At the DD-PBE0 on HSE06 geometries level, Fe_{Ga}–Sc_{Ga} in wurtzite GaN (No. 186) (charge 0, spin 5/2, about C1 symmetry, nucleus: Sc with 4 N at 2.05 to 2.07 Å, part of the defect, 3.21 Å from the atom with the most spin) (remark: transition-metal guests' couplings missed their lab check) shows an isotropic ⁴⁵Sc hyperfine coupling a of 4.20 MHz and an axial ⁴⁵Sc hyperfine coupling b (A∥ = a + 2b) of -0.56 MHz.

According to r2SCAN on HSE06 geometries, Sc_{Al}–N_{i} in wurtzite AlN (charge +2, spin 1/2, about Cs symmetry, nucleus: Sc with 6 N at 2.00 to 2.34 Å, part of the defect, 2.33 Å from the atom with the most spin) (remark: transition-metal guests' couplings missed their lab check) has an isotropic ⁴⁵Sc hyperfine coupling a of -14.7 MHz and an axial ⁴⁵Sc hyperfine coupling b (A∥ = a + 2b) of 1.21 MHz.

At the PBEsol on HSE06 geometries level, B_{Si}–Sc_{Si} in 4H-SiC (4H polytype, charge -1, spin 1/2, on the hexagonal site of Si and the quasi-cubic site of Si, about Cs symmetry, nucleus: Sc with 5 C at 2.09 to 2.81 Å, part of the defect, 2.15 Å from the atom with the most spin) (remark: transition-metal guests' couplings missed their lab check) shows an isotropic ⁴⁵Sc hyperfine coupling a of 36.4 MHz and an axial ⁴⁵Sc hyperfine coupling b (A∥ = a + 2b) of 28.2 MHz.

At the r2SCAN on HSE06 geometries level, C_{O}–Sc_{Hf} in monoclinic HfO2 (charge 0, spin 1/2, on the O site with 3 Hf at a mean 2.08 Å, about C1 symmetry, nucleus: Sc with 6 O at 2.11 to 2.22 Å and 1 C at 2.29 Å, part of the defect, 2.29 Å from the atom with the most spin) (remark: transition-metal guests' couplings missed their lab check) shows an isotropic ⁴⁵Sc hyperfine coupling a of 8.21 MHz and an axial ⁴⁵Sc hyperfine coupling b (A∥ = a + 2b) of 3.09 MHz.

At the HSE06 level, Sc_{Mg}–Ti_{Mg} in periclase (MgO) (charge +1, spin 1, about C2v symmetry, nucleus: Sc with 6 O at 2.10 to 2.13 Å, part of the defect, 2.88 Å from the atom with the most spin) (remark: transition-metal guests' couplings missed their lab check) shows an isotropic ⁴⁵Sc hyperfine coupling a of -9.95 MHz and an axial ⁴⁵Sc hyperfine coupling b (A∥ = a + 2b) of -2.81 MHz.

According to DD-PBE0 on HSE06 geometries, a Sc_{Hf} center in HfZrO4 (No. 7) (polar orthorhombic phase, Hf and Zr in alternate (001) planes, charge 0, spin 1/2, about C1 symmetry, nucleus: Sc with 7 O at 2.11 to 2.32 Å, part of the defect, 2.16 Å from the atom with the most spin) (remark: transition-metal guests' couplings missed their lab check; a lower, rearranged state exists) has an isotropic ⁴⁵Sc hyperfine coupling a of -14.0 MHz and an axial ⁴⁵Sc hyperfine coupling b (A∥ = a + 2b) of -0.30 MHz.